Q: What does r2SCAN+rVV10 give for Pd_3 on bare Si(100)-p(2×2) with tilted (buckled) dimers (most stable structure that is 3D or stands on the surface) (remark: may include a change of the surface itself; an atom lies within the surface)?
A: The shortest Pd-Pd bond length in the cluster is 2.67 angstrom, the shortest distance to a surface Si atom is 2.36 angstrom, the net spin magnetization of the cluster by Hirshfeld partitioning is 0.0 μ_B and the adhesion energy relative to the free cluster frozen in its supported geometry (positive = bound) is 9.22 eV.

Q: What does PBEsol give for Pd_2/c-TaN(100) (clean surface, distorted cubic substrate) (lowest-energy flat-lying configuration) (remark: a soft, vacancy-free slab, unlike the real crystal)?
A: The shortest Pd-Pd bond length in the cluster is 2.71 angstrom, the shortest distance to a surface N atom is 2.03 angstrom, the cluster net charge from Bader analysis is -0.65 e, the net spin magnetization of the cluster by Hirshfeld partitioning is 0.0 μ_B and the adhesion energy relative to the free cluster frozen in its supported geometry (positive = bound) is 5.91 eV.